First-principles data

Crystal & Space group & System & Method & Remark & Result \\
\hline
Rb2Na3ReO6 & C2/m & Pr on Na's site, site 4h at 0 0.17 0.5 & HSE06 hybrid DFT & further charges may be stable; 4f levels left out & charge-state transition level (2+/1+) referenced to the VBM 2.62 eV; charge-state transition level (2+/1+) under the CBM 0.92 eV \\
Ti2Te3 & R-3 & - & r2SCAN+rVV10 & - & average volume per atom 25.1 A^3/atom \\